First-principles data

CrIr₄ [I4/m, No. 87]; MACE-MPA-0 (machine-learned potential); modulus of rigidity (Hill average) 206.3 GPa; VRH Young's modulus 520.1 GPa; c11 616.9 GPa; c12 220.9 GPa; c13 252.7 GPa; c33 572.1 GPa
MgCdHg₂S₄ [P4mm, No. 99]; PET-MAD-S 1.6 (machine-learned potential); modulus of rigidity (Hill average) 29.68 GPa; VRH Young's modulus 78.11 GPa; c11 132.8 GPa; c12 58.01 GPa; c13 48.65 GPa; c33 82.05 GPa
NbMoCu₂Al₄ [C222, No. 21]; MACE-MPA-0 (machine-learned potential); modulus of rigidity (Hill average) 53.85 GPa; VRH Young's modulus 143.9 GPa; highest zone-center phonon frequency of the computed cell 377.9 cm^-1; total-energy difference E − E(ordered P4̄m2) -2.574 meV/atom; Voigt-Reuss-Hill Poisson ratio ν_VRH 0.337; speed of sound (longitudinal, polycrystalline) 6.064 km/s
Pb4SnSTe4 [I4/mmm]; PET-OMAD-S (machine-learned potential); modulus of rigidity (Hill average) 19.77 GPa; VRH Young's modulus 51.18 GPa; c11 68.16 GPa; c12 49.57 GPa; c13 5.08 GPa; c33 117.7 GPa
BCl₃ [P6₃/m, No. 176], at 8 GPa; r2SCAN+D3(BJ); modulus of rigidity (Hill average) 24.43 GPa; VRH Young's modulus 63.16 GPa; c11 102.8 GPa; c12 30.75 GPa; c13 28.51 GPa
Al₄AsSb₃ [I4̄2m, No. 121]; PET-OMat-S (machine-learned potential); modulus of rigidity (Hill average) 30.63 GPa; VRH Young's modulus 76.85 GPa; c11 80.15 GPa; c12 38.05 GPa; c13 38.16 GPa; c33 80.27 GPa
Mn₃Pd₄In [I4/mmm, No. 139]; PET-OMat-S (machine-learned potential) (remark: not the ground state); modulus of rigidity (Hill average) 37.54 GPa; VRH Young's modulus 102.2 GPa; c11 174.3 GPa; c12 70.25 GPa; c13 120.5 GPa; c33 147.9 GPa
B₂Al₄P₃Sb₃ [P4̄m2, No. 115]; PET-MAD-S 1.6+D3(BJ) (machine-learned potential); modulus of rigidity (Hill average) 43.83 GPa; VRH Young's modulus 110.7 GPa; c11 125.4 GPa; c12 38.88 GPa; c13 57.05 GPa; c33 149.9 GPa
K2MnBr4 [I4/mmm]; DFT-HSE06 (remark: not the ground state); modulus of rigidity (Hill average) 8.09 GPa; VRH Young's modulus 21.16 GPa; c11 33.79 GPa; c12 7.92 GPa; c13 12.11 GPa; c33 34.09 GPa
C₆H₁₈B₃Cl₆N₃Pb₃ [R3c, No. 161]; SevenNet-0+D3(BJ) (machine-learned potential); modulus of rigidity (Hill average) 5.51 GPa; VRH Young's modulus 14.60 GPa; c11 27.62 GPa; c12 12.10 GPa; c13 7.90 GPa; c33 18.33 GPa
CrTiNbN₃ [I4mm, No. 107]; DFT-PBEsol (remark: not the ground state); modulus of rigidity (Hill average) 147.1 GPa; VRH Young's modulus 377.2 GPa; c11 490.4 GPa; c12 237.7 GPa; c13 136.1 GPa; c33 594.1 GPa
Fe₈PtNi [P3m1, No. 156]; EAM (force field); modulus of rigidity (Hill average) 32.88 GPa; VRH Young's modulus 90.36 GPa; c11 168.2 GPa; c12 130.6 GPa; c13 64.83 GPa; c33 220.7 GPa
Zr2NbRh2 [Immm], on the lattice of Zr2NbCo2; PET-OMat-S (machine-learned potential); modulus of rigidity (Hill average) 41.79 GPa; VRH Young's modulus 118.8 GPa; Voigt-Reuss-Hill Poisson ratio ν_VRH 0.421; speed of sound (longitudinal, polycrystalline) 5.735 km/s; S-wave velocity of the polycrystalline material 2.117 km/s; Debye temperature ΘD from the average sound velocity 277.5 K
AgGaTe2 [P-4m2]; optB86b-vdW; modulus of rigidity (Hill average) 14.12 GPa; VRH Young's modulus 38.37 GPa; c11 64.75 GPa; c12 29.28 GPa; c13 39.46 GPa; c33 61.15 GPa
CoAu₄Cu₅ [P3m1, No. 156]; PET-OMat-S (machine-learned potential); modulus of rigidity (Hill average) 24.50 GPa; VRH Young's modulus 69.34 GPa; c11 198.3 GPa; c12 138.8 GPa; c13 95.01 GPa; c33 180.7 GPa
ZrMo₂O₈ [P3̄m1, No. 164]; rev-vdW-DF2 (remark: doubtful: the cell is unstable against strain in DFT); modulus of rigidity (Hill average) 8.32 GPa; VRH Young's modulus 22.90 GPa; c11 102.2 GPa; c12 68.73 GPa; c13 21.23 GPa; c33 13.87 GPa
Pd₃Cd [Pm3̄m, No. 221]; PET-MAD-S 1.6 (machine-learned potential); modulus of rigidity (Hill average) 36.36 GPa; VRH Young's modulus 100.5 GPa; c11 166.1 GPa; c12 131.0 GPa; c44 59.02 GPa; Voigt-Reuss-Hill Poisson ratio ν_VRH 0.383
Ba₆SiGeO₂ [P4/mmm, No. 123]; DFT-r2SCAN; modulus of rigidity (Hill average) 27.96 GPa; VRH Young's modulus 68.88 GPa; c11 84.35 GPa; c12 21.80 GPa; c13 22.01 GPa; c33 84.49 GPa
Ta₄W₃Ru [Fmmm, No. 69]; MACE-MPA-0 (machine-learned potential); modulus of rigidity (Hill average) 113.8 GPa; VRH Young's modulus 301.2 GPa; highest zone-center phonon frequency of the computed cell 180.6 cm^-1; total-energy difference E − E(ordered Pmmm) 3.569 meV/atom; Voigt-Reuss-Hill Poisson ratio ν_VRH 0.323; speed of sound (longitudinal, polycrystalline) 5.067 km/s
Ga₅AlSb₄As₂ [Cm, No. 8]; PET-OMat-S (machine-learned potential); modulus of rigidity (Hill average) 30.79 GPa; VRH Young's modulus 76.23 GPa; Voigt-Reuss-Hill Poisson ratio ν_VRH 0.238; theoretical Vickers hardness (Hv, empirical model) 4.649 GPa; speed of sound (longitudinal, polycrystalline) 4.220 km/s; S-wave velocity of the polycrystalline material 2.474 km/s
Ti₂CoNiSi₂ [R3m, No. 160]; PET-OMat-S (machine-learned potential); modulus of rigidity (Hill average) 40.74 GPa; VRH Young's modulus 111.5 GPa; c11 222.8 GPa; c12 86.39 GPa; c13 113.5 GPa; c33 196.5 GPa
Mo₄CrW₅Co₂ [C2/m, No. 12]; PET-OMat-S (machine-learned potential); modulus of rigidity (Hill average) 71.46 GPa; VRH Young's modulus 195.4 GPa; Voigt-Reuss-Hill Poisson ratio ν_VRH 0.367; speed of sound (longitudinal, polycrystalline) 5.039 km/s; S-wave velocity of the polycrystalline material 2.311 km/s; Debye temperature ΘD from the average sound velocity 312.8 K
V₂Ir₃Hg [P4/mmm, No. 123]; PET-OMAD-S (machine-learned potential); modulus of rigidity (Hill average) 69.06 GPa; VRH Young's modulus 188.0 GPa; c11 367.8 GPa; c12 122.0 GPa; c13 188.0 GPa; c33 304.3 GPa
InAgTeSe [P2/m]; PET-MAD-S 1.6 (machine-learned potential); modulus of rigidity (Hill average) 10.24 GPa; VRH Young's modulus 28.55 GPa; Voigt-Reuss-Hill Poisson ratio ν_VRH 0.394; speed of sound (longitudinal, polycrystalline) 2.911 km/s; S-wave velocity of the polycrystalline material 1.216 km/s; Debye temperature ΘD from the average sound velocity 138.7 K